DFT results

CaLa2HfO6 (space group R3), Bi substituting for Hf, 1 in 4 | WC | net spin magnetisation per cell: 1 μB | maximum local spin moment: 0.177 μB
Si (space group Ia-3), substitutional tungsten impurity (W(Si)), substitution level 1/64 | DFT-PBEsol (remark: doubtful: the moment doesn't fit the electron count, so bands are partly filled on this k-mesh) | net spin magnetisation per cell: 1.733 μB | maximum local spin moment: 0.640 μB
Rb7Au5O2 (space group Immm), nitrogen on the oxygen site (N(O)), substitution level 1/4 | M08-SO | net spin magnetisation per cell: 1 μB | maximum local spin moment: 0.556 μB
Sr2As (space group I4/mmm), neutral missing strontium atom (v(Sr)) (8-fold site), 30 atoms per supercell | r2SCAN+D3(BJ) | net spin magnetisation per cell: 2 μB | maximum local spin moment: 0.082 μB
K2TaNbO6 (space group Imm2), neutral missing oxygen atom (v(O)) (site 1 of 3), 30 atoms per supercell | TM (remark: doubtful: the moment doesn't fit the electron count, so bands are partly filled on this k-mesh) | net spin magnetisation per cell: 0.749 μB | maximum local spin moment: 0.085 μB
Bi2SiO5 (space group Cmc21), Ge substituting for Bi, 1 in 8 | DFT-PBEsol | net spin magnetisation per cell: 1 μB | maximum local spin moment: 0.179 μB
zinc-blende InSb (space group F-43m), tantalum on the indium site (Ta(In)), substitution level 1/16 | optB88-vdW (remark: doubtful: the moment doesn't fit the electron count, so bands are partly filled on this k-mesh) | net spin magnetisation per cell: 1.752 μB | maximum local spin moment: 0.950 μB
MgSc2MoO6 (space group R3), bismuth on the magnesium site (Bi(Mg)), substitution level 1/4 | mBEEF | net spin magnetisation per cell: 9 μB | maximum local spin moment: 2.337 μB